First-principles data

low-density non-crystalline InGaZnO4 (mass density 4.75 g/cm³), In atom (bonded to 5 O; to 6 O without the defect; 2.94 Å from the defect) at interstitial H (charge -1; as a hydroxyl; nearest metals Zn at 2.4 Å, In at 2.7 Å, In at 2.8 Å, Zn at 2.9 Å and In at 2.9 Å) by r2SCAN meta-GGA (remark: not checked against measurements; a learned potential made the glass; metals trap two of the electrons, and in HSE06 such forms are almost never as stable as charge +1; includes a lasting rearrangement of the glass; without the cell's charged background, about 0.2 eV higher per unit of positive charge; with the core hole its sign may differ) → initial-state In 1s binding-energy shift (relative to its element's mean in the defect-free film) 0.10 eV, initial-state In 1s binding-energy shift (relative to the same atom without the defect) 0.48 eV
In2O3 (amorphous), In atom (bonded to 5 O; to 6 O without the defect; 2.52 Å from the defect) at an O vacancy holding one H (charge +1; as H on metal; the missing O was bonded to 4 In; nearest metals In at 1.9 Å, In at 2.2 Å, In at 2.3 Å, In at 2.5 Å and In at 3.7 Å) by r2SCAN meta-GGA (remark: not checked against measurements; a learned potential made the glass; without the cell's charged background, about 0.2 eV higher per unit of positive charge; with the core hole its sign may differ) → initial-state In 1s binding-energy shift (relative to its element's mean in the defect-free film) 0.46 eV, initial-state In 1s binding-energy shift (relative to the same atom without the defect) 0.19 eV
amorphous In-Ga-Zn oxide (In:Ga:Zn = 2:1:2), In atom (bonded to 5 O; to 6 O without the defect; 3.75 Å from the defect) at an O vacancy holding two H (charge 0; as two H on metals; the missing O was bonded to 2 In, 1 Ga and 1 Zn; nearest metals Zn at 1.9 Å, In at 2.2 Å, Ga at 2.3 Å, In at 2.6 Å and Zn at 3.1 Å) by r2SCAN meta-GGA (remark: not checked against measurements; a learned potential made the glass; includes a lasting rearrangement of the glass; with the core hole its sign may differ) → initial-state In 1s binding-energy shift (relative to its element's mean in the defect-free film) 0.71 eV, initial-state In 1s binding-energy shift (relative to the same atom without the defect) 0.20 eV
amorphous In-Ga-Zn oxide (In:Ga:Zn = 2:1:1), In atom (with a share of the trapped electrons; neighbours O at 2.09, 2.17, 2.18, 2.21 and 2.42 Å; nearest metal Ga at 2.80 Å; 2.01 Å from the defect) at an O vacancy (charge 0; the missing O was bonded to 2 In, 1 Ga and 1 Zn; nearest metals Ga at 1.7 Å, In at 2.0 Å, In at 2.2 Å, Zn at 2.2 Å and Zn at 3.1 Å) by r2SCAN meta-GGA (remark: not checked against measurements; a learned potential made the glass; it may ionize in a larger cell; with the core hole its sign may differ) → initial-state In 1s binding-energy shift (relative to its element's mean in the defect-free film) -0.02 eV, initial-state In 1s binding-energy shift (relative to the same atom without the defect) 0.35 eV
amorphous In-Ga-Zn oxide (In:Ga:Zn = 10:1:1), In atom (bonded to 5 O; 2.97 Å from the defect) at an O vacancy holding one H (charge -1; as H on metal; the missing O was bonded to 2 In and 1 Ga; nearest metals Ga at 2.0 Å, In at 2.7 Å, In at 3.0 Å, In at 3.1 Å and In at 3.4 Å) by r2SCAN meta-GGA (remark: not checked against measurements; a learned potential made the glass; it may ionize in a larger cell; metals trap two of the electrons, and in HSE06 such forms are almost never as stable as charge +1; includes a lasting rearrangement of the glass; without the cell's charged background, about 0.2 eV higher per unit of positive charge; with the core hole its sign may differ) → initial-state In 1s binding-energy shift (relative to its element's mean in the defect-free film) 0.21 eV, initial-state In 1s binding-energy shift (relative to the same atom without the defect) 0.48 eV
amorphous In-Ga-Zn oxide (In:Ga:Zn = 4:2:3), In atom (with a share of the trapped electrons; neighbours O at 2.05, 2.16, 2.20, 2.31 and 2.42 Å; nearest metal Zn at 2.98 Å; 2.14 Å from the defect) at an O vacancy holding one H (charge -1; as H on metal; the missing O was bonded to 1 In, 1 Ga and 2 Zn; nearest metals In at 1.4 Å, In at 2.1 Å, In at 2.1 Å, Zn at 3.0 Å and Ga at 3.4 Å) by r2SCAN meta-GGA (remark: not checked against measurements; a learned potential made the glass; metals trap two of the electrons, and in HSE06 such forms are almost never as stable as charge +1; without the cell's charged background, about 0.2 eV higher per unit of positive charge; with the core hole its sign may differ) → initial-state In 1s binding-energy shift (relative to its element's mean in the defect-free film) 0.03 eV, initial-state In 1s binding-energy shift (relative to the same atom without the defect) 0.09 eV
amorphous ternary oxide containing indium and gallium in a mole ratio of 1 to 2, In atom (bonded to 6 O; 3.86 Å from the defect) at interstitial H (charge -1; as H on metal; nearest metals Ga at 1.5 Å, Ga at 2.2 Å, Ga at 2.8 Å, Ga at 3.1 Å and Ga at 3.7 Å) by r2SCAN meta-GGA (remark: not checked against measurements; a learned potential made the glass; usually not the lowest form at this charge; includes a lasting rearrangement of the glass; without the cell's charged background, about 0.2 eV higher per unit of positive charge; with the core hole its sign may differ) → initial-state In 1s binding-energy shift (relative to its element's mean in the defect-free film) -0.76 eV, initial-state In 1s binding-energy shift (relative to the same atom without the defect) -0.19 eV
amorphous 3:1:2 indium-gallium-zinc oxide, In atom (bonded to 5 O; 2.65 Å from the defect) at interstitial H (charge +1; as a hydroxyl; nearest metals In at 2.6 Å, In at 2.7 Å, In at 2.7 Å, Zn at 2.9 Å and Ga at 3.0 Å) by r2SCAN meta-GGA (remark: not checked against measurements; a learned potential made the glass; the structure isn't a minimum in HSE06; without the cell's charged background, about 0.2 eV higher per unit of positive charge; with the core hole its sign may differ) → initial-state In 1s binding-energy shift (relative to its element's mean in the defect-free film) -0.23 eV, initial-state In 1s binding-energy shift (relative to the same atom without the defect) -0.08 eV